Ca replacing K (Ca_K) in KLaTi2O6 (P4/mmm) (substituted fraction x = 1/4) was studied in DFT-LDA, where its cell length a equals 3.851 Å, its c-axis lattice parameter equals 7.729 Å, its average of the 12 shortest interatomic distances from the doping site equals 2.727 Å and its change in average atomic volume equals -0.271 %.
Within r2SCAN meta-GGA, a (110) film of MnCoAl2 (about 8 Å thick, with Sn for the outermost Al) is found to have a DOS near E_F (about ±0.2 eV) of 0.490 states/eV per atom, a spin polarisation in the vicinity of the Fermi level of -39.70 % and a largest single-site spin moment (m_max) of 3.028 μ_B.
The (1 1 1) face of L12 Fe3Ge (6.2-Å-thick slab) was studied in DFT (PBEsol), where its net magnetic moment μ equals 1.6 μ_B/atom.
Within SevenNet-0 (machine-learned potential), the (0 1 0) face of GaAlAsP (Cm) (11.8-Å-thick slab) is found to have a surface formation energy of 0.7 J/m^2.
Within r2SCAN+D3(BJ), the (0001) face of Cu3Sn (P63/mmc) (6.5-Å-thick slab) is found to have a DOS near E_F (about ±0.2 eV) of 0.395 states/eV per atom.
Within DFT (PBEsol), S replacing P (S_P) in BaPd2PAs (P4/mmm) (25% S-doped) (remark: doubtful) is found to have a c-axis lattice parameter of 11.52 Å.
Within r2SCAN meta-GGA, YSc7In4N12 (I4mm) is found to have an average electron effective mass of 0.30 m₀.
Within r2SCAN meta-GGA, a neutral Si-on-Ge antisite in zinc-blende SiGe (F-43m) (32-atom cell) is found to have a calculated largest E_g near the Fermi energy of 0.813 eV and a calculated ε(lowest unoccupied) − ε(highest occupied) of 0.813 eV. Experimentally, Si0.5Ge0.5 (alloy, amorphous) has an optical gap of 1.45 eV (film, hydrogenated a-Si,Ge:H, about 50 at.% Ge, glow discharge, Tauc plot).
In3Al2GaS3Se3 (Cm) was studied in PBE0@PBE, where its calculated energy gap equals 2.5 eV.
Fe2CoPt (Cmcm) was studied in DFT (PBEsol), where its V/N equals 12 Å³ per atom.
WOSe (P-6m2) was studied in rev-vdW-DF2 (remark: doubtful), where its C44 equals 7.44 GPa and its VRH Poisson's ratio equals 0.357.
Mn replacing Cd (Mn_Cd) in CdS (Imm2) (biaxial ε_∥ = -1% on (110), doping level 1/16) was studied in DFT (PBEsol), where its net spin magnetic moment per cell equals 5 μ_B and its largest single-site spin moment (m_max) equals 4.071 μ_B.
Sn replacing As (Sn_As) in K2GeAs2 (C2/c) (substituted fraction x = 1/12) was studied in PET-OMat-S (machine-learned potential), where its energy of substitution equals 1.0 eV.
Within DFT (PBE), Si2CGe (P3m1) is found to have a cell length a of 3.482 Å and a c-axis lattice parameter of 17.84 Å.
Within DFT-LDA, SnGeBi4Te8 (C2/m) is found to have a hole effective mass (harmonic mean over directions) of 0.213 m₀.
The (0 1 0) face of ordered Sn0.5Ge0.5 (Imm2) (13.1 Å thick hydrogen-passivated film) was studied in DFT (PBE), where its z_max − z_min of the non-H nuclei in the slab equals 10.98 Å and its shortest distance between non-H atoms equals 2.482 Å.
Zr replacing Ti (Zr_Ti) (site 2 of 2) in ordered TiSi0.75Ge0.25 (Fmmm) (substituted fraction x = 1/16) was studied in r2SCAN meta-GGA, where its energy of substitution equals 0.1 eV.
The (1 0 0) face of ordered W0.5Mo0.5Si2 (C2/m) (11.7-Å-thick slab) was studied in PET-OMAD-S (machine-learned potential), where its surface formation energy equals 2.4 J/m^2.
Within PBE+U, BaSrTiSnO6 (F-43m) (remark: doubtful) is found to have a hole effective mass (harmonic mean over directions) of 1.112 m₀.
A freestanding sheet of MoSeTe (P63mc) (4 monolayers) was studied in DFT-LDA (remark: doubtful: the k-points may have missed a band edge, or a crossing of bands), where its EA equals 3.6 eV.
GaAlPSb (R3m) was studied in DFT (PBEsol), where its V/N equals 24 Å³ per atom.
As replacing Se (As_Se) (next to 3 Ti) in TiPtSe4 (P-3m1) (6.25% As-doped) was studied in MS2, where its DOS near E_F (about ±0.4 eV) equals 0.218 states/eV per atom.
Within rev-vdW-DF2, PdSeS (Pca21) (remark: doubtful) is found to have a modulus of rigidity (Hill average) of 22.89 GPa, a Young's modulus (Voigt–Reuss–Hill average) of 58.98 GPa and a VRH Poisson's ratio of 0.288.
A (100) slab of WRuO4 (thickness ≈ 10 Å, indexed as {110} in the underlying tetragonal cell) was studied in HSE06 hybrid DFT, where its calculated energy gap equals 0.0 eV.